Calculated properties

With r²SCAN, we obtain for GdY<sub>3</sub>V<sub>4</sub>O<sub>16</sub> [C222] an enthalpy of formation of -3.28 eV atom⁻¹.